First-principles data

r2SCAN run on Fe9AlSi6 (P1), middle dopant–dopant configuration (remark: doubtful: the cells may differ in a second way, such as a distortion that only some of them made, so their differences needn't come from the stated change) finished: net spin magnetic moment per cell = 29.96 μB
r2SCAN run on ordered Hf0.25Zr0.75O2 (I-42m), Nb at the Zr position (Nb(Zr)) (site 2 of 2), 1 out of 12 finished: net spin magnetic moment per cell = 0.999 μB, maximum local spin moment = 0.763 μB
PBEsol+D3(BJ) run on InAs (P42/mnm), (001) slab, 6.5 Å thick layer finished: ionization energy = 4.81 eV; vs experiment: InAs (F-43m): ionisation energy = 5.3 eV (photoemission threshold)
rev-vdW-DF2 run on CoFePI (Pmm2), 2D sheet, 2-layer (remark: doubtful) finished: work function Φ = 3.27 eV